Simulation summary

With PBE+D3(BJ), we obtain for a two-dimensional (2D) nanosheet of Hf$_{2}$ZrNb$_{2}$S$_{10}$ [Cm, #8] (2 layers) a cleaving energy of 0.50 J/m^2. Calculations on a two-dimensional (2D) nanosheet of PbSnO$_{2}$ [P4mm, #99] (2 layers) with DFT-r2SCAN yield a calculated minimum direct energy gap of 1.348 eV. With DFT-PBE, we obtain for Na$_{2}$In$_{3}$Sn$_{2}$Pb [Pmmm, #47] a formation energy from the elements of -0.10 eV/atom. Calculations on a slab model of the (001) surface of Fe (about 14 Å thick, with Co for the outermost Fe) with DFT-PBEsol (remark: doubtful) yield a vacuum work function of 4.73 eV. With DFT-r2SCAN, we obtain for a neutral Zr vacancy (VZr) in HfZrTiN$_{3}$ [P3m1, #156] (24-atom cell, from the pure elements) an energy of formation of 2.39 eV. Calculations on the (001) surface of rock-salt AgCl [Fm-3m] (11.2 Å film) with DFT-PBE yield a γ$_{surf}$ of 0.12 J/m^2. Calculations on a two-dimensional (2D) nanosheet of MoSSe [P6$_{3}$mc, #186] (4 layers) with PBE+D3(BJ) (remark: doubtful: the gap is so narrow that the bands may be crossed or inverted) yield a calculated minimum direct energy gap of 0.221 eV. With PBE+rVV10L, we obtain for S replacing N (SN) (next to 1 Ge and 2 Si) in GeSiN$_{2}$O [P2$_{1}$, #4] (8.33% S) a total magnetic moment per cell of 0.999 μB and a maximum site-projected spin moment of 0.294 μB. Calculations on In replacing Al (InAl) in Y$_{2}$AlSi$_{2}$ [Immm, #71] (25% In) with DFT-PBEsol yield an electronic DOS in a window of about ±0.4 eV centered on the Fermi energy of 0.420 states/eV per atom. With PBE+D3(BJ)+SOC, we obtain for CsRbTeSe$_{4}$ [Cm, #8] (remark: doubtful) an orientationally averaged effective hole mass (harmonic average) of 0.597 m0. With DFT-PBEsol, we obtain for a two-dimensional (2D) nanosheet of CdI2-type PtSe$_{2}$ (3 layers) a vacuum work function of 4.80 eV. With PBE+D3(BJ), we obtain for Nb$_{2}$W$_{2}$SSe$_{7}$ [Pm, #6] a lattice constant a of 5.766 angstrom, a b lattice parameter of 3.330 angstrom and a unit-cell edge length c of 12.61 angstrom.